Simulation summary

We ran DFT (LDA) on ordered Sr0.5Ca0.5O (R-3m) (+2.4% [0001] uniaxial strain) and found that its calculated smallest direct gap is 3.438 eV.